Computed values

Within r2SCAN+rVV10//rev-vdW-DF2, surface-bound SiH4 on IrSi (011) in the b < a < c axis setting, Si-terminated (remark: the same calculation in rev-vdW-DF2 missed its lab check; some starts fell apart, so it may be short-lived) is found to have an adsorption energy E_ads (negative = bound) of -0.28 eV.
Within binary-encounter-Bethe (BEB) theory on Hartree-Fock orbitals with an ωB97M-V threshold, gaseous SiCl(NH2) (name: amidochlorosilicon) (remark: not checked against measurements) is found to have a rate coefficient for ionization by electron impact (Maxwell–Boltzmann distribution, k_BT_e = 2 eV) of 3e-16 m³/s, a rate coefficient for ionization by electron impact (Maxwell–Boltzmann distribution, k_BT_e = 3 eV) of 2.3e-15 m³/s, a rate coefficient for ionization by electron impact (Maxwell–Boltzmann distribution, k_BT_e = 5 eV) of 1.4e-14 m³/s and a rate coefficient for ionization by electron impact (Maxwell–Boltzmann distribution, k_BT_e = 10 eV) of 6.8e-14 m³/s.
Ge diffusion by exchange with a vacancy in Al3Sc (No. 221) (on Al's site, paired with a vacancy of Al) was studied in r2SCAN (remark: not checked against measurements; activation energies built on it missed their lab check), where its activation energy for migration in three dimensions equals 1.21 eV and its peak energy of the highest impurity–vacancy exchange step, measured from the most strongly bound impurity–vacancy pair equals 0.95 eV.
Within rev-vdW-DF2, CF adsorbed on bare Rh(111) (coverage 1.01 per nm², intact) is found to have a shortest C(adsorbate)-Rh(surface) bond length of 1.98 angstrom.
Within r2SCAN+rVV10, Al2Me6 adsorbed on α-cristobalite SiO2(101) with 4.9 single silanols per nm² (coverage 0.61 per nm², intact) (remark: partly dissociated, with a bond stretched by over 18%) is found to have a Bader net charge on the adsorbed molecule or its fragments of 0.08 e and a vacuum level shift upon adsorption of 0.13 eV.
CH3C(C)CHC(C)CH3* → CH3C(C)CH* + CH3CC* on Ru(0001) was studied in rev-vdW-DF2 (remark: this method missed its lab check), where its Ea from the adsorbed reactant equals 1.47 eV.
Within r2SCAN, an H atom (of a hydroxyl; nearest O at 0.996 and 1.62 Å; its O has In at 2.09 Å (which has 5 O), In at 2.14 Å (6 O), In at 2.52 Å (7 O)) at interstitial H (charge +1; as a hydroxyl; nearest metals Zn at 2.5 Å, In at 2.6 Å, In at 2.6 Å, In at 2.7 Å and Ga at 2.9 Å) in amorphous InGaZnO4 of low density (5.53 g/cm³) (remark: such values missed their lab check, which had only other elements; a learned potential made the glass) is found to have a ²H C_Q of 0.199 MHz and an electric field gradient asymmetry parameter of 0.03.
Within r2SCAN+rVV10, the short-circuited Ag/o-Hf0.5Zr0.5O2/Ag heterostructure (polar Pca2_1 phase, all layers (111)-oriented) (6 cation planes thick, ordered alloy, fcc Ag strained to fit the film, abrupt single-domain model, polarization counted from cubic fluorite, planes counted from the interface that the polarization points away from) (remark: not checked against measurements; the electrode is strained by up to 6.6%; an electrode reconstructed) is found to have an out-of-plane polar cation–anion displacement in cation layer 1 of 0.12 angstrom, an out-of-plane polar cation–anion displacement in cation layer 2 of 0.14 angstrom, an out-of-plane polar cation–anion displacement in cation layer 3 of 0.14 angstrom, an out-of-plane polar cation–anion displacement in cation layer 4 of 0.14 angstrom, an out-of-plane polar cation–anion displacement in cation layer 5 of 0.14 angstrom and an out-of-plane polar cation–anion displacement in cation layer 6 of 0.14 angstrom.
An Y_{Ge} center in argutite (GeO2) (in its lowest form at each charge) was studied in HSE06 (remark: not checked against measurements), where its change in defect formation energy at -1.5% volumetric strain under hydrostatic deformation, charge state -1, Fermi level at the VBM equals 388 meV, its change in defect formation energy at +1.5% volumetric strain under hydrostatic deformation, charge state -1, Fermi level at the VBM equals -371 meV, its E_form(ε_biax = -2%) − E_form(ε_biax = 0), (001) plane, q = -1, EF = EV equals 604 meV, its E_form(ε_biax = +2%) − E_form(ε_biax = 0), (001) plane, q = -1, EF = EV equals -455 meV, its change in defect formation energy at -1% strain under uniaxial stress along [100], charge state -1, Fermi level at the VBM equals 78 meV and its change in defect formation energy at +1% strain under uniaxial stress along [100], charge state -1, Fermi level at the VBM equals -69 meV.
An O atom (bonded to C, and to Si of the surface) of intact adsorbed butanal on amorphous Si3N4 with 4.3 NH2 and 4.3 NH per nm² (coverage 0.86 per nm²) was studied in PBEsol ΔSCF on r2SCAN+rVV10 geometries (remark: not checked against measurements; one small patch, and a learned potential made the glass; the surface is metastable, as it has a lower form; at best metastable, as a reacted form is lower), where its core-level O 1s binding-energy shift (relative to O bonded to C in gaseous butanal) equals -3.08 eV.
Within PBEsol on rescaled r2SCAN geometries, a free-standing (110) slab, 0.67 nm thick, of W (No. 229) (3 atomic layers, with 7 O atoms/nm² adsorbed in an ordered layer on the top face, 300 K, current along [001]) (remark: not checked against measurements) is found to have a ballistic conductance per unit width at E − EF = -0.2 eV of 8.37 G₀/nm, a ballistic conductance per unit width at E − EF = -0.1 eV of 7.93 G₀/nm, a ballistic conductance per unit width at E − EF = +0.1 eV of 8.26 G₀/nm and a ballistic conductance per unit width at E − EF = +0.2 eV of 8.44 G₀/nm.
c-CeO2(110) (fluorite, Fm-3m, free-standing slab, 8 cation layers) (with 4 HF taken up on each face per 42 Å² cell) was studied in one-shot HSE06 on r2SCAN+rVV10 orbitals and geometries (remark: not checked against measurements), where its surface energy (mean of both faces, relative to the crystal and free HF at 0 K) equals -0.95 J m⁻², its energy relative to the bulk cubic (fluorite, Fm-3m) phase and free HF at 0 K equals -308.8 meV per cation and its integral adsorption energy per HF, starting from the uncovered film (negative for exothermic uptake) equals -1.373 eV.
CH3CH2CH2C adsorbed on the Al/Ir-terminated IrAl(110) surface was studied in rev-vdW-DF2, where its net adsorbate charge (Bader partitioning of the electron density) equals -0.33 e, its adsorbate-induced work function change, one adsorbate per 1.02 nm² equals -0.62 eV and its highest harmonic wavenumber of the adsorbate equals 3008 1/cm.
The reaction SiH3Cl(g) → SiH2Cl* + H* (dissociative adsorption) at the two atoms of one dimer (bare Si and bare Si) on H/Si(001)-(2×1), H-covered everywhere but the reaction site (2.36 nm² cell) was studied in transition-state theory on rev-vdW-DF2//r2SCAN+rVV10 (remark: r2SCAN+rVV10 missed its lab check on barriers), where its log10 of the number of barrier crossings per second per free site from the gas at 1 Torr, 400 °C equals 3.1, its log10 of the number of barrier crossings per second per free site from the gas at 1 Torr, 600 °C equals 2.8, its log10 of the number of barrier crossings per second per free site from the gas at 1 Torr, 800 °C equals 2.7, its log10 of the number of barrier crossings per second per free site from the gas at 1 Torr, 1000 °C equals 2.6, its log10 k_ads→TS (k in s⁻¹) at 400 °C equals 11.4 and its log10 k_ads→TS (k in s⁻¹) at 600 °C equals 11.5.
Within B2GP-PLYP-D3(BJ)//ωB97X-D3(BJ), the gas-phase dissociative electron attachment e⁻ + MoOCl3 → MoOCl2 + Cl⁻ (remark: not checked against measurements) is found to have a thermodynamic energy threshold E_thr at 0 K of -0.06 eV.
the decomposition of surface-bound CH2CH to surface-bound CH2 and CH on silicon-terminated CoSi2(111) was studied in optB88-vdW//rev-vdW-DF2 (remark: the same calculation in rev-vdW-DF2 missed its lab check), where its Ea from the adsorbed reactant equals 1.63 eV.